1. InGaZnO₄ in the amorphous phase, In atom (bonded to 5 O; to 6 O without the defect; 2.61 Å from the defect) at an O vacancy holding one H (charge +1; as H on metal; the missing O was bonded to 3 In and 1 Ga; nearest metals Ga at 1.9 Å, In at 2.2 Å, In at 2.4 Å, In at 2.6 Å and Ga at 3.6 Å): HSE06 on r²SCAN geometries (remark: such values missed their lab check, which had only other elements; a learned potential made the glass; the sign means little, as η is near 1) quadrupole coupling C_Q of ¹¹⁵In 178 MHz